1. gaseous ReF5, name: rhenium pentafluoride: ωB97X-D3(BJ) zero-point energy 0.309 eV, lowest harmonic wavenumber 155 cm-1, highest harmonic wavenumber 768 cm-1
2. Al (Fm-3m), randomly placed Si atoms on Al sites, 5.8 per 100 lattice sites: r2SCAN on PBEsol geometries rough share of the projected density of states at the Fermi level (on Al) 91 %, rough share of the projected density of states at the Fermi level (on Si) 9 %
3. CoSi (P213), Sn incorporated on the Co sublattice: RPBE (remark: not checked against measurements; may not be converged with the cell's size) formation energy relative to that of Sn's most stable site (extreme Co-rich limit, where a native defect costs no energy) 4.41 eV, formation energy relative to that of Sn's most stable site (extreme Si-rich limit, where a native defect costs no energy) 0.96 eV, formation energy relative to that of Sn's most stable site (chemical potentials midway between their two extremes) 2.69 eV
4. RhSi (Pnma), Al incorporated on the Si sublattice: PBEsol + defect scattering theory (remark: not checked against measurements; only the initial slope, as a whole at.% may add far less) residual resistivity in the dilute limit (averaged over directions) 24.1 μΩ cm per at.%
5. an adlayer of CH3 on W(110), 1.14 nm² cell: RPBE//rev-vdW-DF2 mean adsorption energy per adsorbate (negative if bound) (0.9 per nm²) -2.09 eV, mean adsorption energy per adsorbate (negative if bound) (3.5 per nm²) -2.09 eV, mean adsorption energy per adsorbate (negative if bound) (5.3 per nm²) -1.97 eV, mean adsorption energy per adsorbate (negative if bound) (7.0 per nm²) -1.79 eV, mean adsorption energy per adsorbate (negative if bound) (8.8 per nm²) -1.60 eV, mean adsorption energy per adsorbate (negative if bound) (10.5 per nm²) -1.34 eV
6. W_Mo + H adatom pair in a suspended 2H-MoS2 monolayer: HSE06 (remark: not checked against measurements) formation energy when neutral (from bcc W, H2 gas and bcc Mo) 1.76 eV
7. Si0.5Ge0.5(100)-(2×1) with the dangling bond of each dimer atom saturated by one H, reaction Ge-H* + SiH3Me → Ge-SiH2Me* + H2 (SiH3Me = methylsilane), 1.22 nm² cell: ωB97M-V//r2SCAN+rVV10 with a CCSD(T) cluster correction (remark: not checked against measurements; one random arrangement of the alloy) reaction energy (from the separated reactants to the adsorbed products) -0.38 eV, reaction energy (from the separated reactants to the separated products) -0.34 eV, desorption energy of the gaseous product 0.04 eV
8. amorphous TiO2 with 4.1 OH per nm², reaction O-H* + SiMe3(NMe2) → O-SiMe3* + HNMe2 (SiMe3(NMe2) = (dimethylamino)trimethylsilane), 1.46 nm² cell: HSE06-D3(BJ)//r2SCAN+rVV10 (remark: not checked against measurements; one patch of a glass that a learned potential made) reaction energy (from the separated reactants to the adsorbed products) -1.78 eV, reaction energy (from the separated reactants to the separated products) -1.38 eV, desorption energy of the gaseous product 0.39 eV
9. zinc-blende SiC, Co incorporated on the Si sublattice: G0W0@r2SCAN + r2SCAN relaxation energies (remark: less sure for a partly filled d or f shell; not converged with the cell's size; not checked against measurements) transition level above valence band (+1/0) 1.48 eV
10. S substituting for Al at the coincidence interface of Al3Sc(111) with N-terminated WC-type TaN(0001), one solute atom per 0.87 nm², matched at 1:4 surface cells, rotated by 0°, TaN strained by -1.6% and -1.6%: PBEsol (remark: not checked against measurements; an idealized interface, with no sites tried inside the TaN) segregation energy from a substitutional site in bulk Al3Sc (negative if bound) (most stable site) -0.40 eV
11. the gas-phase dissociation TaCl2Br → TaCl2 + Br: ωB97M-V//ωB97X-D3(BJ) (remark: not checked against measurements; a ground state's spin is unsure) bond dissociation energy at 0 K 4.04 eV
12. electron-impact cracking of ZrCl(NH2) gas to Zr(NH2)⁺ + Cl + 2e⁻: ωB97M-V//ωB97X-D3(BJ) (remark: not checked against measurements; a ground state's spin is unsure) thermochemical threshold energy at 0 K 11.20 eV
13. ZnO in the P63mc structure containing 5.9×10²⁰ antimony impurities per cubic centimeter on 1.39% of the zinc lattice positions, periodic array of neutral dopants, at the undoped r2SCAN lattice, site symmetry 3m, no spin-orbit coupling: TASK on r2SCAN geometries (remark: not checked against measurements; another form is close in energy, and other methods may prefer it) Fermi level above the conduction band edge (undoped host with as many electrons in rigid bands) 0.789 eV, density of states at the Fermi level (undoped host with as many electrons in rigid bands) 1.4e+21 per eV per cm³
14. amorphous oxide with a metal composition of In:Ga:Zn = 1:2:1, O atom (bonded to 1 In, 1 Ga and 1 Zn; 2.93 Å from the defect) at an O vacancy holding two H (charge +2; as one H on metal and a hydroxyl; the missing O was bonded to 1 In, 2 Ga and 1 Zn; nearest metals Ga at 1.7 Å, Ga at 2.2 Å, In at 2.4 Å, Zn at 2.5 Å and Zn at 3.6 Å): HSE06 on r2SCAN geometries (remark: such values missed their lab check; a learned potential made the glass) quadrupole coupling C_Q of ¹⁷O 4.97 MHz
15. the aqueous cleavage of the Si-Si bond of SiH2(OH)-Si(SiH3)2GeH3 (a cluster model of SiGe) by water, 3 further explicit waters, in pure water, direct path with no adduct: ωB97M-V/SMD//B3LYP-D4 (remark: this method missed its lab check) gas-phase electronic part of the Gibbs energy barrier at 25 °C 46.5 kJ/mol, continuum solvation part of the Gibbs energy barrier at 25 °C -21.0 kJ/mol, zero-point part of the Gibbs energy barrier at 25 °C 5.5 kJ/mol, thermal enthalpy part of the Gibbs energy barrier at 25 °C -2.5 kJ/mol, entropic (-TΔS) part of the Gibbs energy barrier at 25 °C 48.6 kJ/mol
16. bare, unpassivated (110) NiAl, C atom (bonded to 3 H and Si; one of 2 alike) of intact adsorbed SiMe2(NMe2)2, coverage 1.08 per nm²: r2SCAN on r2SCAN+rVV10 geometries (remark: the hole is probably overscreened in this small cell) Bader charge of C (with the core hole, counting its charge) -1.46 e, adsorbate's gain of Bader electrons with the core hole (which overstates the charge transfer) 0.40
17. amorphous oxide with a metal composition of In:Ga:Zn = 4:2:3, In atom (bonded to 5 O; 3.67 Å from the defect) at an O vacancy holding one H (charge -1; as H on metal; the missing O was bonded to 3 In and 1 Zn; nearest metals In at 1.9 Å, In at 2.2 Å, In at 2.2 Å, In at 2.4 Å and Zn at 2.9 Å): r²SCAN (remark: such values missed their lab check, which had only other elements; a learned potential made the glass; it may ionize in a larger cell; metals trap two of the electrons, and in HSE06 such forms are almost never as stable as charge +1) quadrupole coupling C_Q of ¹¹⁵In -78 MHz, field-gradient asymmetry η 0.06
18. Σ7 (21-30) twin boundary in WC-type MoP: r²SCAN radius of the largest interstitial hole, to the nearest nucleus 2.11 Å
19. a-InGaZnO4 obtained at a quenching rate of 3 K ps⁻¹, In atom (neighbours O at 2.05, 2.07, 2.08, 2.20 and 2.29 Å; nearest metal Zn at 3.15 Å; 2.67 Å from the defect) at interstitial H (charge +1; as a hydroxyl; nearest metals In at 2.5 Å, In at 2.7 Å, In at 2.7 Å, Zn at 2.7 Å and Ga at 2.7 Å): LAK ΔSCF on r2SCAN geometries (remark: not checked against measurements; a learned potential made the glass; without the cell's charged background, about 0.2 eV higher per unit of positive charge) core-level In 3d binding-energy shift (relative to its element's mean in the defect-free film) 0.46 eV
20. amorphous Al2O3 with 7.2 OH per nm², MoO2Cl2 adsorbed on a full inhibitor layer of iodoethane (bound by EtI + H* → C2H5* + HI; 4.5 per nm²), less one molecule per cell,, 1.11 nm² cell: transition-state theory on r2SCAN+rVV10 (remark: not checked against measurements; one patch of a glass that a learned potential made; the slab has a lower form; with estimated vibrations) Arrhenius activation energy of molecular desorption (400 °C) 1.16 eV, log10 of the prefactor of molecular desorption in s⁻¹ (400 °C) 17.8, log10 of the rate constant of molecular desorption in s⁻¹ (250 °C) 6.6, log10 of the rate constant of molecular desorption in s⁻¹ (400 °C) 9.1, log10 of the rate constant of molecular desorption in s⁻¹ (550 °C) 10.7
21. gas-phase dissociative electron attachment e⁻ + RhMe2 → RhMe + CH3⁻: ωB97M-V//ωB97X-D3(BJ) (remark: not checked against measurements; a ground state's spin is unsure) thermochemical threshold energy at 0 K 2.27 eV
22. lanthanum- and germanium-doped Pca2_1 Hf0.5Zr0.5O2 with the two dopants on 12.5% and 6.25% of the cation sites respectively and 3.12% of the O sites vacant for charge compensation, stress-free, one quasi-random Hf13Zr13La4Ge2O62 cell, single domain, axis 1 the long one and 3 along the polarization as counted from fluorite: PBEsol (remark: not checked against measurements) elastic constant C11 285 GPa, elastic constant C22 329 GPa, elastic constant C33 321 GPa, elastic constant C23 120 GPa, elastic constant C13 95 GPa, elastic constant C12 123 GPa
23. MoSi2 (I4/mmm), C11b structure, in tension along [101], other stresses relaxed: r²SCAN (remark: past the first instability in r2SCAN) lowest phonon frequency (over a small supercell's wavevectors without the translations, negative if imaginary, at 12.5% tensile strain) -1.46 THz
24. InP, Ru incorporated on the In sublattice: DD-RSH-CAM (remark: a charge may not be stable) lowest stable charge -1 e
25. freestanding HfO2 membrane with (101) faces and 6 cation layers, derived from the tetragonal P42/nmc polymorph, indexed on a 3.6 × 3.6 × 5.2 Å cell, bare, doped with 2 N for O and 1 O vacancy per 45 Å² cell, dopants in the second cation layer: one-shot HSE06 on r2SCAN+rVV10 orbitals and geometries (remark: the same calculation in r2SCAN+rVV10 missed its lab check; the doped film is only metastable; the doped film is only metastable with the dopants in the middle) segregation energy from the film's middle (negative if favorable) -0.574 eV per N
26. amorphous Si3N4 with 4.3 NH2 and 4.3 NH per 100 Å² of surface, reaction N-H* + WOCl4 → N-WOCl3* + HCl, 1.16 nm² cell: HSE06-D3(BJ)//r2SCAN+rVV10 (remark: r2SCAN+rVV10 missed its lab check on barriers; includes a surface proton's move; its edge-sharing tetrahedra may be unusually reactive; one patch of a glass that a learned potential made; the saddle may be that of another motion; the slab has a lower form) activation barrier (from the adsorbed state) 1.35 eV
27. Ge(100)-(2×1), with one SH and one H on each dimer, and every SH on the same side of the row, etch step (*Ge)2(*GeH)Ge(SH) + HF(g) + HF(g) → (*Ge)2(*GeH)GeF + HF(g) + H2S(g) (HF replacing SH, with a second HF as the proton's relay), at a site where one Ge atom starts bonded to S at 2.26, Ge at 2.45, Ge at 2.46, Ge at 2.50 Å, 1.28 nm² cell: transition-state theory on HSE06-D3(BJ)//r2SCAN+rVV10 (remark: r2SCAN+rVV10 missed its lab check on barriers; the products lie above the transition state) log10 of the rate constant of crossing the barrier in s⁻¹ (from the adsorbed state, 25 °C) -3.3, log10 of the rate constant of crossing the barrier in s⁻¹ (from the adsorbed state, 250 °C) 3.2, log10 of the rate constant of crossing the barrier in s⁻¹ (from the adsorbed state, 600 °C) 6.7
28. aluminum at the coincidence-lattice interface between the (110) face of Mo and the (001) face of TiN, one solute atom per 0.84 nm², matched at 12:10 surface cells, rotated by 26.2°, TiN strained by -1.9% and -4.1%: PBEsol (remark: the same calculation in r2SCAN missed its lab check; an idealized interface, with no sites tried inside the TiN; the fracture surfaces are metastable) Rice-Wang change in the work of separation per solute atom (negative if embrittling) (solute on the TiN fracture surface) 1.88 eV
29. Cl adsorbed on clean Cu(111), coverage 6.1 nm⁻², removal of one surface atom as CuCl2(g), 0.66 nm² cell: r2SCAN+rVV10 (remark: not checked against measurements; an upper bound) removal energy (at the easiest site found, with any ligands taken from the surface) 5.18 eV
30. NH2/OH/NH-terminated amorphous Si2N2O (1.7, 3.4 and 3.4 groups/nm², respectively), reaction O-H* + SiMe3(NMe2) → O-SiMe3* + HNMe2 (SiMe3(NMe2) = (dimethylamino)trimethylsilane), 1.18 nm² cell: HSE06-D3(BJ)//r2SCAN+rVV10 (remark: r2SCAN+rVV10 missed its lab check on barriers; its edge-sharing tetrahedra may be unusually reactive; one patch of a glass that a learned potential made; the slab has a lower form) activation barrier (from the adsorbed state) 0.55 eV, transition-state energy (relative to the separated reactants) -0.31 eV
31. amorphous Ga-Zn mixed oxide with a molar Ga-to-Zn ratio of 2:1, 24 Zn atoms, defect-free, quenched sample 2: r2SCAN with semicore states (remark: such values missed their lab check; a learned potential made the glass) mean size of the quadrupole coupling C_Q of ⁶⁷Zn (over all) 26.1 MHz, mean size of the quadrupole coupling C_Q of ⁶⁷Zn (over the 18 bonded to 4 O) 25.3 MHz, mean size of the quadrupole coupling C_Q of ⁶⁷Zn (over the 5 bonded to 5 O) 21.6 MHz
32. amorphous Ga-Zn mixed oxide with a molar Ga-to-Zn ratio of 1:1, Zn atom (bonded to 4 O; 3.46 Å from the defect) at interstitial H (charge -1; as a hydroxyl; nearest metals Ga at 2.4 Å, Zn at 2.4 Å, Zn at 2.7 Å, Zn at 3.1 Å and Zn at 3.2 Å): r²SCAN (remark: not checked against measurements; a learned potential made the glass; metals trap two of the electrons, and in HSE06 such forms are almost never as stable as charge +1; includes a lasting rearrangement of the glass; without the cell's charged background, about 0.2 eV higher per unit of positive charge; with the core hole its sign may differ) initial-state Zn 1s binding-energy shift (relative to its element's mean in the defect-free film) -0.06 eV, initial-state Zn 1s binding-energy shift (relative to the same atom without the defect) 0.08 eV